First-principles data

| Formula | Case | Functional | Remark | Barrier to reach the tetragonal phase [meV per formula unit] |
|---|---|---|---|---|
| polar orthorhombic HfO$_2$ (space group 29) with cation-site Ba at 6.25% and compensating O vacancies on 3.12% of the O sublattice | (111) film with ε$_{xx}$ = ε$_{yy}$ = +2% in the film plane, one Hf$_{30}$Ba$_2$O$_{62}$ SQS supercell, all polar units switched together via the tetragonal phase | HSE06 on r2SCAN+rVV10 geometries | not checked against measurements; the tetragonal structure is distorted; the reversed state isn't stable | 30.2 |
| La-doped polar orthorhombic (Pca2_1) ZrO$_2$ with La on 6.25% of cation sites, compensating vacancies on 1.56% and uncompensated vacancies on 3.12% of the O sites | stress-free, single Zr$_{30}$La$_2$O$_{61}$ special quasirandom structure, collective polarization reversal through the nonpolar tetragonal intermediate | HSE06 on r2SCAN+rVV10 geometries | not checked against measurements; the tetragonal structure is distorted; the reversed state isn't stable | 10.0 |